[r2SCAN meta-GGA] (0001)-oriented Fe₄Co₃ surface in R3̄m, 5.7-Å-thick slab: density of states within about 0.2 eV of the Fermi level = 0.337 states/eV per atom, largest spin moment on one atom = 3.245 μB
[HISS] Ti₅O₂, (001) film, thickness ≈ 8 Å: density of states within about 0.2 eV of the Fermi level = 0.367 states/eV per atom
[r2SCAN meta-GGA] (010)-oriented Ni₇Al₃ surface in C2/m, 3.6-Å-thick slab: density of states within about 0.2 eV of the Fermi level = 1.017 states/eV per atom
[DFT (PBEsol)] Ti₃SiC, (001) film, ~12 Å thick, indexed on the ordered crystal's axes, outermost Ti replaced by Ta: density of states within about 0.2 eV of the Fermi level = 0.642 states/eV per atom
[vdW-DF2] (100)-oriented MgAuZn₂ surface in I4/mmm, 6.0-Å-thick slab (remark: doubtful): density of states within about 0.2 eV of the Fermi level = 0.426 states/eV per atom
[BLYP] WCuAl in P3₁12: density of states within about 0.2 eV of the Fermi level = 0.636 states/eV per atom
[r2SCAN meta-GGA] (110)-oriented CaLa₂Zn surface in P4mm, 12.9-Å-thick slab: density of states within about 0.2 eV of the Fermi level = 1.108 states/eV per atom
[BEEF-vdW] ThCuPO in P4/nmm: density of states within about 0.2 eV of the Fermi level = 0.048 states/eV per atom
[HISS] (110)-oriented L21 MnRh₂Al surface, 8.4-Å-thick slab: density of states within about 0.2 eV of the Fermi level = 0.187 states/eV per atom, spin polarisation near the Fermi level = -45.09 %, largest spin moment on one atom = 4.466 μB
[rVV10] (100)-oriented LaIrSn₃ surface in I4mm, 11.9-Å-thick slab: density of states within about 0.2 eV of the Fermi level = 0.409 states/eV per atom
[r2SCAN+SOC] ZrPtGa2 in Pnma, (001) surface, 19.7 Å film: density of states within about 0.2 eV of the Fermi level = 0.364 states/eV per atom
[DFT-LDA] Hf₂ZrTiTe₈ in C2/m, sheet, 2-layer slab: density of states within about 0.2 eV of the Fermi level = 0.304 states/eV per atom
[HSEsol] Sr2PdCuAs2 in P-6m2, (11-20) surface, 6.3 Å film: density of states within about 0.2 eV of the Fermi level = 0.311 states/eV per atom
[rev-vdW-DF2] ZrPd2Si2 in Cmc21, (010) surface, 5.6 Å film: density of states within about 0.2 eV of the Fermi level = 0.512 states/eV per atom
[DFT (PBEsol)] Rh₂Ni in P3̄m1: density of states within about 0.2 eV of the Fermi level = 1.553 states/eV per atom, spin polarisation near the Fermi level = -21.84 %, shear modulus (Hill average) = 144.2 GPa, Young's modulus (Hill average) = 366.3 GPa, elastic constant C11 = 492.6 GPa, elastic constant C12 = 176.9 GPa
[HSE06 hybrid DFT] (110)-oriented Ba₄CaAg surface in P4/mmm, 11.6-Å-thick slab: density of states within about 0.2 eV of the Fermi level = 1.074 states/eV per atom
[HSE06 hybrid DFT] (001)-oriented HfB surface in Cmcm, 6.4-Å-thick slab: density of states within about 0.2 eV of the Fermi level = 0.366 states/eV per atom
[mBEEF] Pd2AgSb in Fm-3m, (110) surface, 11.4 Å film: density of states within about 0.2 eV of the Fermi level = 0.511 states/eV per atom
[MVS] (101̄0)-oriented Y₃Sb₂S surface in P3̄m1, 14.4-Å-thick slab (remark: doubtful): density of states within about 0.2 eV of the Fermi level = 0.359 states/eV per atom
[r2SCAN+SOC] (101̄0)-oriented Ca₂Pd surface in P6̄2m, 13.6-Å-thick slab: density of states within about 0.2 eV of the Fermi level = 0.460 states/eV per atom
[HSEsol] Co₅CuGa₄ in P4/mmm: density of states within about 0.2 eV of the Fermi level = 0.308 states/eV per atom, spin polarisation near the Fermi level = -12.90 %, largest spin moment on one atom = 1.829 μB
[HISS] Ni3AgSn2Bi in Cm, (010) surface, 4.2 Å film: density of states within about 0.2 eV of the Fermi level = 0.506 states/eV per atom
[DFT (PBEsol)] HfAuCuIn, (110) film, thickness ~9 Å, Ni replacing the outermost Cu atoms: density of states within about 0.2 eV of the Fermi level = 0.623 states/eV per atom
[optB88-vdW] (110)-oriented ScAg₈ surface in I4/mmm, 12.2-Å-thick slab: density of states within about 0.2 eV of the Fermi level = 0.504 states/eV per atom
[r2SCAN meta-GGA] (110)-oriented Zr₄MnRh₃ surface in P4/mmm, 11.4-Å-thick slab (remark: doubtful): density of states within about 0.2 eV of the Fermi level = 0.697 states/eV per atom
[HSE03] Sr2PdAl in R3m, (11-20) surface, 13.1 Å film: density of states within about 0.2 eV of the Fermi level = 0.727 states/eV per atom
[MS1] (100)-oriented PbTe₂ surface in I4/mcm, 10.3-Å-thick slab: density of states within about 0.2 eV of the Fermi level = 0.093 states/eV per atom
[HSE06 hybrid DFT] SrRuFeGe₂ in I4̄m2: density of states within about 0.2 eV of the Fermi level = 0.293 states/eV per atom, spin polarisation near the Fermi level = 18.88 %, largest spin moment on one atom = 3.021 μB
[r2SCAN meta-GGA] (101̄0)-oriented Pt₃Pd₂Zn₄ surface in P3̄m1, 11.1-Å-thick slab: density of states within about 0.2 eV of the Fermi level = 0.355 states/eV per atom
[DFT (PBEsol)] Pd₂AuAgSn₄ in P3̄m1: density of states within about 0.2 eV of the Fermi level = 0.365 states/eV per atom
[rMS-RPBEl] (100)-oriented HfNb₂B₄ surface in Immm, 7.9-Å-thick slab: density of states within about 0.2 eV of the Fermi level = 0.273 states/eV per atom
[r2SCAN+SOC] C40 TaSi2 in P6422: density of states within about 0.2 eV of the Fermi level = 0.307 states/eV per atom